Calculated properties

According to DFT-r2SCAN, tetragonal InPd₁₁Ni₄ [I4/mmm] has a formation energy of -0.12 eV/atom.

At the DFT-r2SCAN level, tetragonal Al₂CuFe₂ [I4/mmm] shows a formation energy of -0.22 eV/atom.

At the DFT-r2SCAN level, orthorhombic Ni₃W [Pmmn] (non-spin-polarized) shows a formation energy of -0.07 eV/atom.

According to r²SCAN+rVV10, orthorhombic ZnSi₂O₅ [Cmme] has a formation energy of -2.67 eV/atom.

At the r²SCAN+U level, SrFe2O5 [C2/m] shows a formation energy of -1.88 eV/atom.

According to DFT-r2SCAN, hexagonal Zn₃BaO₄ [P6₅22] has a formation energy of -1.86 eV/atom.

At the r²SCANh level, cubic BaO [F-43m] shows a formation energy of -2.66 eV/atom. In the lab, BaO (Fm-3m) shows a formation enthalpy of -558.2 kJ/mol (298 K).

According to r²SCAN+U, CaFeO2 [R-3m] has a formation energy of -2.34 eV/atom.